Within PBEsol+DMFT, Ga on a lattice site in hcp iron (on 1 of 36 sublattice sites) is found to have a largest lasting magnetic moment of any d shell in the paramagnetic regime of 1.701 μB and an instantaneous d-shell moment (maximum over sites) of 2.375 μB.
Within DFT-r2SCAN, Ag2ZnCoTeO6 (space group C2) is found to have a mean nearest-neighbour (NN) distance of zinc for a coordination number of 6 of 2.113 Å and a mean nearest-neighbour (NN) distance of cobalt for a coordination number of 6 of 2.106 Å.
Within MACE-MPA-0 (machine-learned potential), a Zn substitutional on In (site 3 of 3) in rhombohedral In3Ga3AlP7 (space group R3m) (on 1 of 9 sublattice sites) is found to have a ΔE_sub of -0.22 eV.
triclinic Sc7Ga5Ge6O30 (space group P1) was studied in r²SCAN+rVV10 (remark: doubtful: it includes the strain energy of another functional's geometry), where its ΔE_mix vs. C2/c Sc2GeO5 and C2/c Ga2GeO5 equals 25.33 meV atom⁻¹.
A neutral As vacancy defect (site 3 of 4) in orthorhombic In4Al3As4Sb3 (space group Imm2) (28-atom host supercell) was studied in DFT-r2SCAN (remark: doubtful), where its total magnetic moment per cell equals 0.334 μB and its maximum local spin moment equals 0.040 μB.
Within MVS, the (010) facet of orthorhombic Au3Sb2 (space group Pbam) (slab thickness = 12.6 Å) is found to have an E_vac − EF of 4.62 eV.
The (110) facet of tetragonal FePt2Zn (space group P4/mmm) (slab thickness = 9.8 Å) was studied in mBEEF (remark: doubtful: it includes the strain energy of another functional's geometry), where its surface formation energy equals 1.97 J m⁻².
Within rVV10, a neutral Re vacancy defect (site 2 of 2) in monoclinic Mo3Re2S10 (space group Cm) (30-atom host supercell) (remark: doubtful: the average over energy may be far from the value at the Fermi level itself, and can even change the other way) is found to have a density of states within about 0.4 eV of the Fermi energy of 0.329 states/eV per atom.
Within SCAN+rVV10, a neutral Sc interstitial in Sc2TiGa9 (space group P4/mmm) (24-atom cell, from the pure elements) (remark: doubtful: it includes the strain energy of another functional's geometry) is found to have a ΔEf of 2.21 eV.
Within DFT-HSE06, a neutral S vacancy defect (site 1 of 2) in orthorhombic indium(III) sulfide (space group Fddd) (40-site supercell, μ_S at the S-rich limit) (remark: doubtful: it includes the strain energy of another functional's geometry) is found to have a ΔEf of 2.48 eV.
Within DFT-PBEsol, monoclinic ordered Mg0.25Zn0.75S0.5Se0.5 (space group Pm) is found to have a density of 4.247 g/cc, a mean NN distance of 2.366 Å, a cell length a of 5.580 Å, a b-axis length of 3.940 Å, a c of 7.868 Å and an angle between the a and c axes of the conventional cell of 90.07 deg.
Within WC, tetragonal Sr2Au4AlSn3 (space group P-4m2) is found to have a density of states within about 0.4 eV of the Fermi energy of 0.388 states/eV per atom.
Within MS-PBEl, a C substitutional on N (site 3 of 7) in orthorhombic Sc4In3N7 (space group Imm2) (on 1 of 14 sublattice sites) (remark: doubtful: the moment doesn't fit the electron count, so bands are partly filled on this k-mesh) is found to have a total magnetic moment per cell of 0.748 μB and a maximum local spin moment of 0.176 μB.
A15 trivanadium silicide (space group Pm-3n) was studied in DFT-HSE06, where its density of states within about 0.4 eV of the Fermi energy equals 0.978 states/eV per atom.
Within TASK, the (100) facet of monoclinic MgGa5 (space group C2/m) (slab thickness = 9.1 Å) is found to have a calculated bandgap energy of 0.00 eV.
The (100) facet of tetragonal Ag2GaBO4 (space group I-4) (slab thickness = 4.8 Å) was studied in DFT-HSE06, where its E_vac − E_CBM equals 3.22 eV.
A Co substitutional on Zr in cubic zirconium monocarbide (on 1 of 16 sublattice sites) was studied in DFT-HSE06, where its density of states within about 0.4 eV of the Fermi energy equals 0.150 states/eV per atom.
Within DFT-r2SCAN, orthorhombic InAl5SbAs5 (space group Pmm2) is found to have a mean atomic volume of 24.7 Å3/atom.
Y3Bi2S (space group P-3m1) was studied in SevenNet-0 (machine-learned potential), where its heat of formation equals -1.27 eV per atom.
A neutral Te vacancy defect in monoclinic LaTeO4F (space group C2/m) (28-atom host supercell) was studied in r²SCAN+D4, where its calculated electronic gap between occupied and empty levels equals 1.112 eV.
The (100) facet of tetragonal Pb4SnS5 (space group I4/m) (slab thickness = 4.6 Å) was studied in DFT-HSE06, where its calculated direct gap Eg,dir equals 0.821 eV.
Within DFT-HSE06, a neutral Zn-on-Hg antisite (site 2 of 3) in orthorhombic Hg3Zn3Se2Te4 (space group Pmm2) (24-atom host supercell) is found to have a calculated largest gap near EF of 0.785 eV and a calculated electronic gap between occupied and empty levels of 0.785 eV.
Within vdW-DF-cx, tetragonal FePt4Pd4 (space group I4/mmm) is found to have a net magnetic moment μ of 0.61 μB/atom.
tetragonal YPdAs2 (space group P4/nmm) was studied in DFT-HSE06 (remark: doubtful: it includes the strain energy of another functional's geometry), where its heat of formation equals -1.03 eV per atom.
Within DFT-HSE06, the (101) facet of tetragonal CaV2Ga4 (space group I4/mmm) (slab thickness = 12.1 Å) is found to have a density of states within about 0.2 eV of the Fermi energy of 0.415 states/eV per atom.
Within HSE12s, a neutral Rh-on-Au antisite in tetragonal NbRhAu (space group I4mm) (27-atom host supercell) is found to have a density of states within about 0.4 eV of the Fermi energy of 0.428 states/eV per atom.
A two-dimensional crystal of monoclinic Hf2ZrSnS8 (space group Pm) (1L) was studied in HSE03, where its calculated direct gap Eg,dir equals 2.086 eV.
Within DFT-PBEsol, a neutral Rh interstitial in tetragonal LaRhC2 (space group P4_1) (32-atom host supercell) is found to have a calculated electronic gap between occupied and empty levels of 0.000 eV.
Within rev-vdW-DF2, a two-dimensional crystal of monoclinic W4SnS10 (space group Cm) (1L) (remark: doubtful: the gap is so narrow that the bands may be crossed or inverted) is found to have a calculated direct gap Eg,dir of 0.228 eV.
tetragonal GaB4As4Sb (space group I-4) was studied in DFT-HSE06, where its calculated bandgap energy equals 1.60 eV.
Within DFT-r2SCAN, the (010) surface of SrAuSbSe3 (space group P21/m) (6.0 Å film) (remark: doubtful: it includes the strain energy of another functional's geometry) is found to have a surface formation energy of 0.48 J m⁻².
Within DFT-r2SCAN, a neutral Mg-on-Cu antisite in rhombohedral Mg4Au3Cu (space group R-3m) (32-atom supercell, elemental reference states) is found to have a ΔEf of -0.09 eV.